At the r²SCAN+rVV10//rev-vdW-DF2 level, the reaction 2 RuAl(s) + Ru(tmm)(CO)3(g) → Al2O3(s) + 3 Ru(s) + 11/2 C(s) + 3/2 CH4(g) (tmm: trimethylenemethane) (remark: this method missed its lab check, putting depositions too far uphill) shows an electronic reaction energy of -11.76 eV, a reaction free energy with each gas at 1 bar (200 °C) of -11.20 eV, a reaction free energy with each gas at 1 bar (300 °C) of -11.08 eV and a reaction free energy with each gas at 1 bar (400 °C) of -10.95 eV. At the optB88-vdW//rev-vdW-DF2 level, the reaction MoHCp(CO)3(g) → Mo(s) + 5/2 C2H2(g) + 3 CO(g) + 1/2 H2(g) (remark: this method missed its lab check, putting depositions too far uphill) shows an electronic reaction energy of 7.92 eV, a reaction free energy with each gas at 1 bar (200 °C) of 3.86 eV, a reaction free energy with each gas at 1 bar (300 °C) of 3.10 eV and a reaction free energy with each gas at 1 bar (400 °C) of 2.34 eV.